DFT results

Task: estimate the HSE06 result for Pb4SSeTe2 (space group P2/m).
Answer: mass density 7.979 g/cm3 and average nearest-neighbor distance ⟨dNN⟩ 3.091 Å